Calculated properties

formula & symmetry & case & functional & remark & result \\
\hline
aqueous cleavage of the Si-O bond of Si(OH)3-OC(O)CH3 (a cluster model of deposited SiO2) by F⁻ & - & associative pathway, 3 additional explicit waters, etchant concentration 1 mol/L & ωB97M-V/C-PCM//B3LYP-D4 & this method missed its lab check & Gibbs energy of the reactant complex relative to the separated reactants (25 °C) -0.7 kJ/mol; Gibbs energy of the first transition state relative to the separated reactants (Si-F forms, 25 °C) 23.5 kJ/mol; Gibbs energy of the intermediate relative to the separated reactants (adduct, 25 °C) -13.2 kJ/mol; Gibbs energy of the second transition state relative to the separated reactants (Si-O breaks, 25 °C) -9.0 kJ/mol; Gibbs energy of the product complex relative to the separated reactants (25 °C) -29.1 kJ/mol \\
trigonal Ta2N & P-3m1, trigonal & freestanding (01-11) thin film (t = 1.17 nm), 15 atomic layers thick, terminated on each side by Ta 0.18 Å above the next N plane before relaxation, current in the [11-2-3] direction at 300 K & PBEsol + non-self-consistent spin-orbit coupling on rescaled r2SCAN geometries & not checked against measurements & ballistic conductance per width (Fermi level shifted by -0.2 eV) 6.62 G₀/nm; ballistic conductance per width (Fermi level shifted by -0.1 eV) 6.91 G₀/nm; ballistic conductance per width (Fermi level shifted by +0.1 eV) 8.23 G₀/nm; ballistic conductance per width (Fermi level shifted by +0.2 eV) 9.20 G₀/nm \\
cyclo[CH(SiI3)CHCHCHCH]* → (Cp)* + SiI3* on the Si/Ti-terminated C54-TiSi2(131) surface (axes a < b < c) & - & - & rev-vdW-DF2 & this method missed its lab check; it probably has a faster way to split & activation barrier from the adsorbed reactant 0.10 eV; energy of the transition state relative to the gas-phase reactant -2.29 eV \\
gaseous SnI & - & name: tin monoiodide & binary-encounter-Bethe (BEB) theory on Hartree-Fock orbitals with an ωB97M-V threshold & this method missed its lab check & peak total electron-impact ionization cross section 10.6 Å² \\
SiH3 adsorbed on Si-terminated PtSi(011) (axes b < a < c) precovered with 15.8 Si per nm² & - & 1.58 nm² cell & rev-vdW-DF2 & the surface itself rearranges; the layer rearranges into a lower form than its reference; the search may have missed a lower arrangement of the layer & net Bader charge on the adsorbate 0.12 e; work function change on adsorption 0.03 eV; highest harmonic wavenumber of the adsorbate 2158 cm-1 \\
the product complex of the gas-phase reaction Hf(CH3)2Cp2 + HOSiH2OSiH2OH → Hf(OSiH2OSiH2OH)(CH3)2Cp + CpH & - & singlet; path: direct proton transfer from the second OH; second reactant: a molecular model of a pair of neighbouring silanols; surface modeled: silica & ωB97M-V//ωB97X-D3(BJ) & not checked against measurements & enthalpy at 298 K relative to the separated reactants -49.7 kJ/mol \\
amorphous Ga-Zn mixed oxide with a molar Ga-to-Zn ratio of 2:1 & - & O atom (bonded to 3 Ga and 1 Zn at 1.94 to 2.09 Å), defect-free, melt-quenched sample 6 & r2SCAN with semicore states & such values missed their lab check; a learned potential made the glass; the sign means little, as η is near 1 & quadrupole coupling C_Q of ¹⁷O 2.91 MHz \\
the reaction Rh(cod)(Cp)* → Rh(cyclo[CH2CH2CHCHCH2CHCHCH])(Cp)* + H* on Rh(211) precovered with 1.1 (Cp) per nm² & - & 1.78 nm² cell, cod: 1,5-cyclooctadiene & harmonic transition-state theory on optB88-vdW//rev-vdW-DF2 & the same calculation in rev-vdW-DF2 missed its lab check on clean surfaces' barriers; an adsorbate's ring lies on the surface, and has nearly left its metal; may be too fast, as any rise to the separated fragments isn't counted & log10 of the forward rate constant in s⁻¹ (200 °C) 6.6; log10 of the forward rate constant in s⁻¹ (300 °C) 7.8; log10 of the forward rate constant in s⁻¹ (400 °C) 8.6 \\